r²SCAN run on amorphous oxide with a metal composition of In:Ga:Zn = 1:3:2, Ga atom (bonded to 4 O; 3.47 Å from the defect) at an O vacancy holding one H (charge -1; as H on metal; the missing O was bonded to 2 Ga and 1 Zn; nearest metals Ga at 1.5 Å, Ga at 1.6 Å, Zn at 2.0 Å, Ga at 3.5 Å and Zn at 3.5 Å) (remark: such values missed their lab check; a learned potential made the glass; metals trap two of the electrons, and in HSE06 such forms are almost never as stable as charge +1) finished: ⁷¹Ga quadrupolar coupling constant C_Q = 16.7 MHz, electric-field-gradient (EFG) asymmetry η = 0.30
HSE06 on r2SCAN geometries run on non-crystalline In-Ga oxide of metal composition In:Ga = 1:5, Ga atom (bonded to 5 O; 2.87 Å from the defect) at interstitial H (charge -1; as a hydroxyl; nearest metals Ga at 2.4 Å, In at 2.6 Å, Ga at 2.7 Å, Ga at 2.9 Å and Ga at 2.9 Å) (remark: such values missed their lab check; a learned potential made the glass; metals trap two of the electrons, and in HSE06 such forms are almost never as stable as charge +1) finished: ⁷¹Ga quadrupolar coupling constant C_Q = 13.9 MHz
LAK on r2SCAN geometries run on amorphous Ga2O3, Ga atom (bonded to 5 O at 1.91 to 2.14 Å), defect-free, quenched sample 5 (remark: such values missed their lab check; a learned potential made the glass) finished: ⁷¹Ga quadrupolar coupling constant C_Q = 16.4 MHz
HSE06 on r2SCAN geometries run on amorphous In-Ga oxide (In:Ga = 1:2), Ga atom (with a share of the trapped electrons; neighbours O at 1.82, 1.88 and 1.90 Å; nearest metal In at 2.58 Å; 1.65 Å from the defect) at an O vacancy with one H 3.6 Å away (charge -1; as H on metal; the missing O was bonded to 1 In and 2 Ga; the metals nearest to the vacant site are In at 1.5 Å, Ga at 1.7 Å, In at 2.5 Å, Ga at 3.0 Å and Ga at 3.3 Å) (remark: such values missed their lab check; a learned potential made the glass; metals trap two of the electrons, and in HSE06 such forms are almost never as stable as charge +1) finished: ⁷¹Ga quadrupolar coupling constant C_Q = -22.5 MHz, electric-field-gradient (EFG) asymmetry η = 0.30
LAK on r2SCAN geometries run on non-crystalline In-Ga oxide of metal composition In:Ga = 1:1, Ga atom (bonded to 4 O at 1.82 to 1.95 Å), melt-quench model no. 8, without defects (remark: such values missed their lab check; a learned potential made the glass) finished: ⁷¹Ga quadrupolar coupling constant C_Q = 14.5 MHz
r²SCAN run on non-crystalline Ga-Zn oxide of metal composition Ga:Zn = 1:1, Ga atom (bonded to 4 O; 3.90 Å from the defect) at interstitial H (charge -1; as a hydroxyl; nearest metals Zn at 2.2 Å, Zn at 2.3 Å, Ga at 2.4 Å, Ga at 2.5 Å and Zn at 2.6 Å) (remark: such values missed their lab check; a learned potential made the glass; metals trap two of the electrons; includes a lasting rearrangement of the glass) finished: ⁷¹Ga quadrupolar coupling constant C_Q = 17.8 MHz, electric-field-gradient (EFG) asymmetry η = 0.60
HSE06 on r2SCAN geometries run on amorphous InGaZnO4 (cooled at 3 K/ps), Ga atom (bonded to 5 O; to 6 O without the defect; 2.33 Å from the defect) at an O vacancy with one H 2.1 Å away (charge -1; as H on metal; the missing O was bonded to 2 In, 1 Ga and 1 Zn; the metals nearest to the vacant site are In at 1.3 Å, In at 2.1 Å, Ga at 2.3 Å, Zn at 2.7 Å and Ga at 3.4 Å) (remark: such values missed their lab check; a learned potential made the glass; metals trap two of the electrons, and in HSE06 such forms are almost never as stable as charge +1) finished: ⁷¹Ga quadrupolar coupling constant C_Q = -11.5 MHz
LAK on r2SCAN geometries run on non-crystalline Ga-Zn oxide of metal composition Ga:Zn = 5:1, Ga atom (bonded to 4 O; 3.48 Å from the defect) at an O vacancy with one H 3.9 Å away (charge +1; as H on metal; the missing O was bonded to 3 Ga; the metals nearest to the vacant site are Ga at 1.8 Å, Ga at 2.1 Å, Ga at 2.4 Å, Ga at 2.9 Å and Ga at 3.2 Å) (remark: such values missed their lab check; a learned potential made the glass) finished: ⁷¹Ga quadrupolar coupling constant C_Q = 12.5 MHz
LAK on r2SCAN geometries run on amorphous oxide with a metal composition of In:Ga:Zn = 1:4:1, Ga atom (neighbours O at 1.89, 1.93, 2.02 and 2.05 Å; H at 1.56 Å; nearest metal Ga at 3.01 Å; 1.56 Å from the defect) at interstitial H (charge -1; as H on metal; nearest metals Ga at 1.6 Å, Zn at 2.7 Å, Ga at 3.1 Å, Ga at 3.2 Å and Zn at 3.3 Å) (remark: such values missed their lab check; a learned potential made the glass; usually not the lowest form at this charge) finished: ⁷¹Ga quadrupolar coupling constant C_Q = -31.5 MHz, electric-field-gradient (EFG) asymmetry η = 0.15
LAK on r2SCAN geometries run on non-crystalline Ga-Zn oxide of metal composition Ga:Zn = 2:1, Ga atom (bonded to 4 O; 3.96 Å from the defect) at an O vacancy (charge 0; the missing O was bonded to 2 Ga and 1 Zn; nearest metals Ga at 1.5 Å, Ga at 1.6 Å, Zn at 2.4 Å, Zn at 3.1 Å and Ga at 3.2 Å) (remark: such values missed their lab check; a learned potential made the glass) finished: ⁷¹Ga quadrupolar coupling constant C_Q = 17.5 MHz
LAK on r2SCAN geometries run on amorphous In-Ga-Zn oxide (In:Ga:Zn = 1:2:1), Ga atom (bonded to 4 O; 3.09 Å from the defect) at an O vacancy holding one H (charge +1; as H on metal; the missing O was bonded to 1 In, 1 Ga and 1 Zn; nearest metals Zn at 2.0 Å, Ga at 2.0 Å, In at 2.9 Å, Ga at 3.1 Å and Ga at 3.2 Å) (remark: such values missed their lab check; a learned potential made the glass) finished: ⁷¹Ga quadrupolar coupling constant C_Q = 19.7 MHz
r2SCAN with semicore states run on amorphous oxide with a metal composition of In:Ga:Zn = 2:3:1, Ga atom (bonded to 5 O at 1.84 to 2.11 Å), melt-quench model no. 5, without defects (remark: such values missed their lab check; a learned potential made the glass; the sign means little, as η is near 1) finished: ⁷¹Ga quadrupolar coupling constant C_Q = -6.7 MHz
r²SCAN run on amorphous oxide with a metal composition of In:Ga:Zn = 3:2:1, Ga atom (neighbours O at 1.82, 1.87 and 1.90 Å; H at 1.65 Å; nearest metal In at 3.23 Å; 1.65 Å from the defect) at an O vacancy holding two H (charge +2; as one H on metal and a hydroxyl; the missing O was bonded to 2 In, 1 Ga and 1 Zn; nearest metals Zn at 1.8 Å, Ga at 1.9 Å, In at 2.8 Å, In at 2.8 Å and In at 3.2 Å) (remark: such values missed their lab check; a learned potential made the glass) finished: ⁷¹Ga quadrupolar coupling constant C_Q = -16.5 MHz, electric-field-gradient (EFG) asymmetry η = 0.26
LAK on r2SCAN geometries run on amorphous oxide with a metal composition of In:Ga:Zn = 3:1:1, Ga atom (with a share of the trapped electrons; neighbours O at 1.87, 1.94 and 2.11 Å; nearest metal Zn at 2.33 Å; 1.09 Å from the defect) at an O vacancy with one H 3.9 Å away (charge -1; as H on metal; the missing O was bonded to 2 In and 1 Zn; the metals nearest to the vacant site are Ga at 1.1 Å, Zn at 1.8 Å, Zn at 2.0 Å, In at 3.3 Å and Zn at 3.4 Å) (remark: such values missed their lab check; a learned potential made the glass; it may ionize in a larger cell; metals trap two of the electrons, and in HSE06 such forms are almost never as stable as charge +1; the sign means little, as η is near 1) finished: ⁷¹Ga quadrupolar coupling constant C_Q = 36.3 MHz, electric-field-gradient (EFG) asymmetry η = 0.99
HSE06 on r2SCAN geometries run on amorphous In-Ga oxide (In:Ga = 3:1), Ga atom (bonded to 5 O; 2.60 Å from the defect) at interstitial H (charge -1; as H on metal; nearest metals In at 1.8 Å, In at 2.3 Å, Ga at 2.4 Å, Ga at 2.6 Å and Ga at 2.9 Å) (remark: such values missed their lab check; a learned potential made the glass; it may ionize in a larger cell; usually not the lowest form at this charge; the sign means little, as η is near 1) finished: ⁷¹Ga quadrupolar coupling constant C_Q = -21.9 MHz
r²SCAN run on non-crystalline In-Ga oxide of metal composition In:Ga = 2:1, Ga atom (bonded to 5 O; 3.08 Å from the defect) at an O vacancy (charge +2; the missing O was bonded to 3 Ga; nearest metals Ga at 2.2 Å, Ga at 2.5 Å, Ga at 2.6 Å, Ga at 2.8 Å and Ga at 3.1 Å) (remark: such values missed their lab check; a learned potential made the glass; the structure isn't a minimum in HSE06; the sign means little, as η is near 1) finished: ⁷¹Ga quadrupolar coupling constant C_Q = -22.2 MHz, electric-field-gradient (EFG) asymmetry η = 0.90
r2SCAN with semicore states run on amorphous Ga-Zn oxide (Ga:Zn = 1:5), Ga atom (bonded to 4 O at 1.83 to 1.88 Å), defect-free, quenched sample 3 (remark: such values missed their lab check; a learned potential made the glass) finished: ⁷¹Ga quadrupolar coupling constant C_Q = 17.0 MHz
LAK on r2SCAN geometries run on amorphous oxide with a metal composition of In:Ga:Zn = 1:3:6, Ga atom (bonded to 4 O at 1.81 to 1.89 Å), melt-quench model no. 6, without defects (remark: such values missed their lab check; a learned potential made the glass) finished: ⁷¹Ga quadrupolar coupling constant C_Q = 17.6 MHz
HSE06 on r2SCAN geometries run on amorphous oxide with a metal composition of In:Ga:Zn = 5:1:6, Ga atom (bonded to 5 O; 3.68 Å from the defect) at an O vacancy holding one H (charge +1; as H on metal; the missing O was bonded to 2 In and 2 Zn; nearest metals Zn at 2.0 Å, In at 2.1 Å, In at 2.1 Å, Ga at 3.7 Å and Ga at 3.7 Å) (remark: such values missed their lab check; a learned potential made the glass; includes a lasting rearrangement of the glass) finished: ⁷¹Ga quadrupolar coupling constant C_Q = 10.7 MHz
LAK on r2SCAN geometries run on amorphous oxide with a metal composition of In:Ga:Zn = 2:1:2, Ga atom (bonded to 4 O; 3.25 Å from the defect) at an O vacancy (charge +2; the missing O was bonded to 2 In and 1 Ga; nearest metals Ga at 2.0 Å, In at 2.2 Å, In at 2.5 Å, Ga at 3.3 Å and Zn at 3.6 Å) (remark: such values missed their lab check; a learned potential made the glass; includes a lasting rearrangement of the glass) finished: ⁷¹Ga quadrupolar coupling constant C_Q = 31.5 MHz
HSE06 on r2SCAN geometries run on non-crystalline Ga-Zn oxide of metal composition Ga:Zn = 1:2, Ga atom (bonded to 4 O; to 5 O without the defect; 2.29 Å from the defect) at an O vacancy with one H 3.8 Å away (charge -1; as H on metal; the missing O was bonded to 2 Ga and 1 Zn; the metals nearest to the vacant site are Zn at 1.7 Å, Ga at 1.8 Å, Zn at 2.1 Å, Zn at 2.4 Å and Zn at 2.8 Å) (remark: such values missed their lab check; a learned potential made the glass; metals trap two of the electrons, and in HSE06 such forms are almost never as stable as charge +1) finished: ⁷¹Ga quadrupolar coupling constant C_Q = 10.2 MHz
LAK on r2SCAN geometries run on amorphous oxide with a metal composition of In:Ga:Zn = 4:1:1, Ga atom (bonded to 5 O at 1.86 to 2.09 Å), melt-quench model no. 7, without defects (remark: such values missed their lab check; a learned potential made the glass; the sign means little, as η is near 1) finished: ⁷¹Ga quadrupolar coupling constant C_Q = -25.1 MHz
LAK on r2SCAN geometries run on amorphous oxide with a metal composition of In:Ga:Zn = 2:1:3, Ga atom (bonded to 5 O at 1.86 to 2.25 Å), melt-quench model no. 4, without defects (remark: such values missed their lab check; a learned potential made the glass) finished: ⁷¹Ga quadrupolar coupling constant C_Q = -12.0 MHz